rigid-ion Morse (force field) predicts that TiCaGe2O7 (C2) has a lowest ω_opt(Γ) (< 0 if imaginary) of -53.39 cm^-1.
MACE-MPA-0+D3(BJ) (machine-learned potential) predicts that Al3In2PAs4 (Imm2) has a lowest ω_opt(Γ) (< 0 if imaginary) of 50.72 cm^-1.
MACE-MPA-0 (machine-learned potential) gives MgHfO3 (R-3) a lowest ω_opt(Γ) (< 0 if imaginary) of 121.7 cm^-1.
PBEsol predicts that Na2TeCl4Br2 (I4/mmm) has a lowest ω_opt(Γ) (< 0 if imaginary) of -89.39 cm^-1, an average electronic part of the relative permittivity of 3.908, a directionally averaged long-wavelength refractive index of 1.977 and an optical birefringence (extraordinary minus ordinary) of 0.134.
MACE-MPA-0 (machine-learned potential) gives ZrGeO4 (I4_1/amd) a lowest ω_opt(Γ) (< 0 if imaginary) of 110.7 cm^-1.
MACE-MPA-0 (machine-learned potential) predicts that In3WTi4 (P4/mmm) has a lowest ω_opt(Γ) (< 0 if imaginary) of 63.49 cm^-1.
MACE-MPA-0 (machine-learned potential) gives NiLaLiSi (F-43m) a lowest ω_opt(Γ) (< 0 if imaginary) of 103.6 cm^-1.
EAM (force field) gives Mo2Co (I4/mcm) a lowest ω_opt(Γ) (< 0 if imaginary) of 148.5 cm^-1.
PET-OMat-S (machine-learned potential) predicts that ScB2C (Pmma) has a lowest ω_opt(Γ) (< 0 if imaginary) of 194.2 cm^-1.
PET-OMAD-S (machine-learned potential) gives AgCu3Zr2Ge4 (C222) a lowest ω_opt(Γ) (< 0 if imaginary) of 27.68 cm^-1.
MACE-MPA-0 (machine-learned potential) gives In2GaAlSb4 (Amm2) a lowest ω_opt(Γ) (< 0 if imaginary) of 35.96 cm^-1.
MACE-MPA-0 (machine-learned potential) predicts that LaAsO3 (R3m) has a lowest ω_opt(Γ) (< 0 if imaginary) of 109.2 cm^-1.
MACE-MPA-0 (machine-learned potential) predicts that TlAl7Ir2Ba2 (P2/m) has a lowest ω_opt(Γ) (< 0 if imaginary) of 24.23 cm^-1.
PET-OMat-S (machine-learned potential) gives FeIrNiAl (Pmmm) a lowest ω_opt(Γ) (< 0 if imaginary) of 119.4 cm^-1.
SevenNet-0 (machine-learned potential) gives AuNaKRbF6 (F-43m) a lowest ω_opt(Γ) (< 0 if imaginary) of -114.3 cm^-1.
PBEsol predicts that VCrPt6 (P-6m2) has a lowest ω_opt(Γ) (< 0 if imaginary) of 49.06 cm^-1.
HSE06+D3(BJ) predicts that CH3Cl (P21/c) (at 4 GPa) has a lowest ω_opt(Γ) (< 0 if imaginary) of 63.35 cm^-1.
PBEsol gives NaCd2AlTe4 (I-42m) a lowest ω_opt(Γ) (< 0 if imaginary) of 29.68 cm^-1.
r²SCAN gives CoMn3Y2Si4 (P-4m2) (remark: doubtful) a lowest ω_opt(Γ) (< 0 if imaginary) of 121.3 cm^-1.
MACE-MPA-0 (machine-learned potential) predicts that Sc4AuCu2Ga (R-3m) has a lowest ω_opt(Γ) (< 0 if imaginary) of 51.23 cm^-1.
PBEsol predicts that Ca8Pt (Fm-3m) has a lowest ω_opt(Γ) (< 0 if imaginary) of 65.58 cm^-1.
HSE06 gives AuOsSc2 (P4/mmm) a lowest ω_opt(Γ) (< 0 if imaginary) of 89.33 cm^-1.
PBEsol predicts that Co3Ni2 (P4/mmm) has a lowest ω_opt(Γ) (< 0 if imaginary) of 76.97 cm^-1.
MACE-MPA-0 (machine-learned potential) predicts that PbSnSb2O8 (C2/m) has a lowest ω_opt(Γ) (< 0 if imaginary) of 34.37 cm^-1.
rVV10 predicts that C5H11NO2 (P21/c) (at 2 GPa) has a lowest ω_opt(Γ) (< 0 if imaginary) of 44.26 cm^-1.
MACE-MPA-0 (machine-learned potential) predicts that Mo7Rh6 (R-3m) has a lowest ω_opt(Γ) (< 0 if imaginary) of -32.12 cm^-1.
PET-MAD-S 1.6 (machine-learned potential) predicts that GaKTe2 (Cccm) has a lowest ω_opt(Γ) (< 0 if imaginary) of 35.61 cm^-1.
PET-OMat-S (machine-learned potential) gives Ag2AuS2 (C2/m) (remark: doubtful: it relaxed to a cell whose proportions differ from the given one's by over 8%) a lowest ω_opt(Γ) (< 0 if imaginary) of 24.29 cm^-1.
r²SCAN gives Pb2TeS (P4/mmm) a lowest ω_opt(Γ) (< 0 if imaginary) of -88.83 cm^-1.
r²SCAN gives BiPt16As (C2/m) a lowest ω_opt(Γ) (< 0 if imaginary) of -75.88 cm^-1.
SevenNet-l3i5 (machine-learned potential) predicts that VCo7 (P-6m2) has a lowest ω_opt(Γ) (< 0 if imaginary) of 83.00 cm^-1.
PBEsol predicts that AlB2-type CrB2 (P6/mmm) (+1.5% biaxial strain in the (0001) plane) has a lowest ω_opt(Γ) (< 0 if imaginary) of 429.3 cm^-1.